## quartz (SiO₂) (P3₂21), P_{Si}–P_{Si} center, charge +1, spin 1/2, about C1 symmetry, nucleus: Si with 4 O at 1.60 to 1.64 Å, 3.01 Å from the atom with the most spin
HSE06 results
remark: this charge is never the stable one; the isotropic part lacks core polarization
²⁹Si isotropic hyperfine coupling constant: 2.63 MHz
anisotropic HF interaction constant b for ²⁹Si (defined by A∥ = a + 2b): -0.83 MHz

## (101̄4) surface of NiCl₂, ligand transfer Cl* + Si(CH3)3(NMe2) → NMe2* + SiCl(CH3)3, which hands NMe2 to a top Ni atom (originally bonded to 5 Cl), 1.44 nm² slab cell
RPBE//r2SCAN+rVV10 results
remark: not checked against measurements; its electronic state is in doubt
E(adsorbed products) − E(separated reactants): 1.19 eV